{"formula": "m-HfO2", "case": "Co_Hf center, charge -2, spin 3/2, about C1 symmetry, nucleus: O with 3 Hf at 2.09 to 2.20 Å and 1 Co at 2.27 Å, 2.27 Å from the atom with the most spin", "xc": "PBEsol on HSE06 geometries", "¹⁷O Fermi contact term [MHz]": -9.69, "anisotropic ¹⁷O hyperfine coupling constant b (A∥ = a + 2b) [MHz]": -3.10, "¹⁷O quadrupolar coupling constant CQ [MHz]": 0.50, "integrated spin magnetization in the atom's Voronoi volume [electrons]": 0.047}
{"formula": "α-quartz SiO2", "sg": "P3_221", "case": "Nb_Si center, charge 0, spin 1/2, about C2 symmetry, nucleus: O with 1 Si at 1.61 Å and 1 Nb at 1.90 Å, 1.9 Å from the atom with the most spin, mean of 2 alike", "xc": "PBEsol on HSE06 geometries", "¹⁷O Fermi contact term [MHz]": 3.95, "anisotropic ¹⁷O hyperfine coupling constant b (A∥ = a + 2b) [MHz]": -5.88, "¹⁷O quadrupolar coupling constant CQ [MHz]": -2.64, "integrated spin magnetization in the atom's Voronoi volume [electrons]": 0.051}